## intermetallic RhPdNiAl(110) slab in F$\bar{4}$3m, 4.2 Å thick layer
HSE results
DOS near E$_{F}$ (about ±0.2 eV): 0.382 states/eV per atom
spin polarization near the Fermi level: -15.76 %
largest atomic spin magnetic moment: 1.228 Bohr magnetons